Compound	Case	Theory	Remark	Transition-state energy relative to the adsorbed reactant [eV]	Apparent activation energy relative to the gas-phase reactant [eV]
dissociation of Al(iPr-AMD)(C2H5)2* into Al(C2H5)2* and iPr-AMD* on the Al/Ni-terminated NiAl(110) surface	iPr-amd: N,N'-diisopropylacetamidinate	rev-vdW-DF2	this method missed its lab check; a much lower path may exist; DFT didn't follow the whole path	1.11	0.17